Calculated properties

Crystal	System	Theory	Remark	Result
amorphous Al2O3 film surface with an areal OH density of 7.2/nm²	reaction O-H* + MoO2Cl2 → O-MoO2Cl* + HCl at a full inhibitor layer of acetylacetone (enol) (bound by Hacac + OH* → C5H7O2* + H2O; 3.6 per nm²), 10 Pa gas pressure, 1.11 nm² cell	transition-state theory on HSE06-D3(BJ)//r²SCAN+rVV10	not checked against measurements; one patch of a glass that a learned potential made; the slab has a lower form; with estimated vibrations	Arrhenius activation energy at 400 °C, relative to the adsorbed state 1.12 eV; decadic logarithm of the rate coefficient in s⁻¹ for reaction out of the adsorbed state at 400 °C 3.8; log10 of the rate constant of the reverse reaction in s⁻¹ at 400 °C 10.9; log10 γ (γ = reaction probability per collision) at 400 °C -10.3
Ge•(Si₂Ge) dangling bond near the relaxed Si0.25Ge0.75(001)/SiO2 boundary	Si0.25Ge0.75 side of interface 1, d = 0.9 Å	hybrid DFT (HSE06)	one site in one model; one charge is only metastable; this method failed its lab check on Si and SiC	+1/0 trap level above the Si0.25Ge0.75 valence band edge -0.44 eV; trap depth below the Si0.25Ge0.75 conduction band edge, +1/0 transition 1.27 eV; E(+1/0) − E_V, with E_V of amorphous SiO2 3.92 eV; trap depth below the conduction band of amorphous SiO2, +1/0 transition 3.55 eV
gas-phase dissociative electron attachment e⁻ + AlF3(NCMe) → AlF2(NCMe)⁻ (as loosely held pieces) + F	NCMe: acetonitrile	CCSD(T)//ωB97X-D3(BJ)	not checked against measurements	thermochemical threshold at 0 K 5.47 eV
amorphous InGaO_x (In/Ga = 1/1)	O atom (bonded to 1 In and 2 Ga; 2.73 Å from the defect) at an O vacancy holding two H (charge +2; as one H on metal and a hydroxyl; the missing O was bonded to 1 In and 2 Ga; nearest metals Ga at 1.8 Å, Ga at 1.9 Å, In at 2.4 Å, Ga at 3.4 Å and In at 3.8 Å)	DFT (r2SCAN)	such values missed their lab check; a learned potential made the glass	¹⁷O quadrupole coupling C_Q (eQV_zz/h) 4.18 MHz; electric field gradient asymmetry parameter 0.56
elementary step CH2NH* → CH2N* + H* on the N-terminated (10-11) surface of ε-phase TaN	-	rev-vdW-DF2	-	N-H bond length in the transition state (breaking bond) 1.37 Å; ν_imag of the transition state (magnitude, slab frozen) 1578 1/cm; net atomic Bader charges summed over the adsorbate in the transition state -0.82 e; ZPVE correction to the forward barrier height -0.18 eV
self-supporting (100)-cut sheet of orthorhombic HfO2 (polar space group Pmn2_1, No. 31) made up of 8 layers of cations	bare slab, Miller indices for a 3.4 × 5.1 × 3.8 Å cell	r²SCAN+rVV10	not checked against measurements	surface formation energy (mean of both faces) 2.20 J/m²; energy difference E − E_m (m: bulk monoclinic P21/c phase) 776.7 meV per cation; parent bulk phase energy with the monoclinic (P21/c) bulk set to zero 109.9 meV per cation; unsigned vacuum potential jump ΔV_vac between opposite faces 0.01 eV
a free-standing (101) film of 8 cation layers cut from polar orthorhombic (Pca21) Hf0.5Zr0.5O2	polar axis c, Hf and Zr in alternate planes, 1×2 cell, with 1 × (OH⁻ added on the positive face and H⁺ added on the negative face) per 74 Å² cell	r²SCAN on r²SCAN+rVV10 geometries	not checked against measurements; includes the effect of the field from its faces' net charge	surface excess energy per unit area relative to the parent crystal and gaseous H2O at 0 K, averaged over both sides 1.556 J/m²; energy above the monoclinic bulk (space group P21/c), with H2O referenced to the free molecule at 0 K 501.4 meV per cation; energy of reaction of the pristine film with H2O, per charge pair formed on its faces (negative if exothermic) -3.628 eV
OH-terminated a-SiO2, 4.1 OH/nm²	etch step (*O)3SiF + H2O(g) → (*O)2SiF(OH) + *OH (H2O breaking the Si-O back bond), bonded neighbors of one Si in the initial state: F (1.59 Å), O (1.60 Å), O (1.63 Å), O (1.63 Å), lateral cell area 1.45 nm²	transition-state theory on ωB97M-V//r²SCAN+rVV10 with a CCSD(T) cluster correction	r2SCAN+rVV10 missed its lab check on barriers; one patch of a glass that a learned potential made; one site of one small amorphous model; the reference surface relaxed to a lower form; the surface is metastable, as it has a lower form	log10 of the pseudo-first-order rate constant in s⁻¹ per free site, from the gas at 1 Torr and 250 °C -7.3; log10 of the pseudo-first-order rate constant in s⁻¹ per free site, from the gas at 1 Torr and 600 °C -3.8; base-10 logarithm of the forward rate constant in s⁻¹ at 25 °C, with the adsorbed state as the initial state -14.3; base-10 logarithm of the forward rate constant in s⁻¹ at 250 °C, with the adsorbed state as the initial state -3.2; base-10 logarithm of the forward rate constant in s⁻¹ at 600 °C, with the adsorbed state as the initial state 2.7
half-monolayer (2×1) phase of O in triply coordinated sites on Mo(110)	reacted Ta(NMe2)5 (split into C8H24N4Ta (on Mo and O) and C2H6N (on Mo)), θ = 0.89 nm⁻²	r²SCAN on r²SCAN+rVV10 geometries	other products may be lower	work function after adsorption 2.99 eV
non-crystalline In–Ga–Zn oxide with [In]:[Ga]:[Zn] = 1:1:2	O atom (bonded to 1 In and 3 Zn; 2.58 Å from the defect) at an O vacancy holding two H (charge 0; as two H on metals; the missing O was bonded to 2 In and 2 Zn; nearest metals Zn at 2.1 Å, Zn at 2.2 Å, In at 2.2 Å, In at 2.5 Å and Zn at 3.5 Å)	LAK on r²SCAN geometries	such values missed their lab check; a learned potential made the glass	¹⁷O quadrupole coupling C_Q (eQV_zz/h) 0.77 MHz
gas-phase reaction e + SbCl2(SH) → SbCl(SH) + Cl⁺ + 2e	-	PBE0-D3(BJ)//ωB97X-D3(BJ)	not checked against measurements	thermochemical threshold at 0 K 16.31 eV
silicon-rich hydrogenated amorphous silicon nitride (SiN:H) with 13% H (modelled as Si52N56H16)	reaction Si-H + H2O → Si-OH + H2 of one molecule with one Si-H bond, at one 1.49 Å bond picked for a low transition state, with the attacked Si bonded to 1 H, 2 N and 1 Si, and the leaving H to 1 Si, before the molecule comes	r²SCAN+rVV10	the glass is a bond-switching model	Bader effective charge of the Si being attacked 2.19 e; AIM charge on the departing hydrogen atom -0.65 e
amorphous In-Ga-Zn oxide (In:Ga:Zn = 3:1:2)	O atom (bonded to 3 In at 2.02 to 2.23 Å), defect-free, quenched sample 6	r²SCAN with semicore states	such values missed their lab check; a learned potential made the glass	¹⁷O quadrupole coupling C_Q (eQV_zz/h) 4.23 MHz
amorphous In-Ga-Zn oxide (In:Ga:Zn = 4:2:3)	In atom (bonded to 5 O; 3.12 Å from the defect) at interstitial H (charge +1; as a hydroxyl; nearest metals Zn at 2.3 Å, In at 2.4 Å, Ga at 2.5 Å, Zn at 2.7 Å and In at 3.0 Å)	DFT (r2SCAN)	such values missed their lab check, which had only other elements; a learned potential made the glass; includes a lasting rearrangement of the glass	C_Q(¹¹⁵In) 132 MHz; electric field gradient asymmetry parameter 0.63
non-crystalline In–Ga–Zn oxide with [In]:[Ga]:[Zn] = 5:1:6	Zn atom (bonded to 4 O; 2.76 Å from the defect) at an O vacancy (charge 0; the missing O was bonded to 1 In, 1 Ga and 2 Zn; nearest metals Ga at 1.5 Å, In at 2.0 Å, Zn at 2.1 Å, Zn at 2.8 Å and Zn at 2.9 Å)	DFT (r2SCAN)	such values missed their lab check; a learned potential made the glass; the sign means little, as η is near 1	⁶⁷Zn NQCC (C_Q) 22.9 MHz; electric field gradient asymmetry parameter 0.92
borophosphosilicate glass (Si28B6P4O75, B:P:Si = 3:2:14)	one HF molecule	r²SCAN on r²SCAN+rVV10 geometries	not checked against measurements; the glass is a bond-switching model; for the intact gas, which may also react with the glass	ΔE_sol (free gas → lowest-energy site, negative if exothermic, median over 5 cells) -0.59 eV
AlN (wurtzite), Sc content 20.8% of cation sites	unstressed single-domain crystal, disorder represented by a single Al38Sc10N48 quasirandom cell	hybrid DFT (HSE06)	-	elastic constant C11 344 GPa; elastic constant C12 146 GPa; elastic constant C13 127 GPa; elastic constant C33 270 GPa; elastic constant C44 109 GPa
disordered RuO2 on Ru(0001) with an OH density of 3.8 nm⁻² (ruthenium native-oxide model)	reaction O-H* + Hf(NMe2)4 → O-Hf(NMe2)3* + HNMe2 (Hf(NMe2)4 = tetrakis(dimethylamido)hafnium) at a full inhibitor layer of aniline (bound by aniline + OH* → C6H6N* + H2O; 3.8 per nm²), less one molecule per cell,, 10 Pa gas pressure, 1.57 nm² cell	transition-state theory on r²SCAN+rVV10	not checked against measurements; from a constrained structure, not a true saddle; its electronic state is in doubt; one patch of a glass that a learned potential made; the top may be a constrained point on the way into the layer; with estimated vibrations	log10 A (s⁻¹), reaction from the adsorbed state, 250 °C 10.0; decadic logarithm of the rate coefficient in s⁻¹ for reaction out of the adsorbed state at 250 °C 3.1
Al–Gd co-doped polar o-phase Hf0.5Zr0.5O2 (Pca2_1) with Al on 6.25% and Gd on 6.25% of cation sites, compensated by vacancies on 3.12% of O sites	no applied stress, random alloy modelled by one Hf14Zr14Al2Gd2O62 SQS, single-domain, axis convention: 1 the longest axis, 3 parallel to P on the fluorite-referenced branch	DFT-LDA	not checked against measurements	elastic constant C11 318 GPa; elastic constant C22 386 GPa; elastic constant C33 349 GPa; elastic constant C23 132 GPa; elastic constant C13 133 GPa; elastic constant C12 163 GPa
Ru(0001) (clean surface)	trimethylaluminium adsorbed on a full inhibitor layer of butanethiol (bound by BuSH → C4H9S* + ½ H2; 5.7 per nm²), 1.57 nm² surface unit cell	rev-vdW-DF2//r²SCAN+rVV10	not checked against measurements	energy change on adsorption of the intact molecule (negative if bound) -0.35 eV
SiH(NMe2)3 adsorbed on Ir(111), with a quarter layer of O in fcc hollows (2×2)	non-dissociative adsorption, θ = 0.98 nm⁻²	r²SCAN+rVV10	not checked against measurements; at best metastable, as a reacted form is lower in r2SCAN+rVV10	adsorption energy (negative if bound) -2.11 eV
decomposition of chemisorbed or physisorbed Rh(C2H5)(PF3)2 to surface-bound Rh(C2H4)(PF3)2 and H on Al/Rh-terminated RhAl(110)	-	optB88-vdW//rev-vdW-DF2	this method puts whole depositions too far uphill	Δ_rE for separately adsorbed species -0.28 eV
IrSi growth on Si-terminated IrSi(011) (unit cell with b < a < c) by thermal ALD with IrCl3 dosed first and Si2H6 second	doses: 10 Pa for 2 s then 100 Pa for 10 s, with 5 s purges	a mean-field microkinetic model on optB88-vdW//rev-vdW-DF2 (worse than guessing on published processes)	this model missed its lab check; growth from the precursor alone may be false; some by-products' volatility is assumed; saturation is unsure, as dense layers rebuild the surface; self-limited growth, off the film's composition	net areal density of Ir atoms added per cycle at 100 °C 4.4 atoms/nm²; net areal density of Si atoms added per cycle at 100 °C 0.33 atoms/nm²
gas-phase reaction WF4 + NH3 → WF3(NH2) + HF	-	transition-state theory on PBE0-D3(BJ)	not checked against measurements; the barrier from the reactants' complex may be much higher	log10 of the effective first-order rate constant in s⁻¹ for 100 Pa of coreactant at 200 °C -2.3; log10 of the effective first-order rate constant in s⁻¹ for 100 Pa of coreactant at 300 °C -1.4; log10 of the effective first-order rate constant in s⁻¹ for 100 Pa of coreactant at 400 °C -0.7